## Ba$_2$As in I4/mmm
HSE06 results
density of states within about 0.4 eV of the Fermi level: 0.436 states/eV per atom